Simulation summary

| Crystal | Theory | Mean Bader charge on aluminum atoms [e] | Mean Bader charge on fluorine atoms [e] |
|---|---|---|---|
| cubic aluminum fluoride | r2SCAN | 2.66 | -0.89 |